## TmNi2Al3 (P6/mmm)
r²SCAN results
remark: metallic, and in good metals electrons carry most of the heat
Pugh's ratio B/G: 1.56
speed of longitudinal sound waves: 5.97 km/s
transverse acoustic velocity: 3.51 km/s
Debye velocity: 3.89 km/s
Debye temp.: 466 K
minimum lattice thermal conductivity: 1.2 W m⁻¹ K⁻¹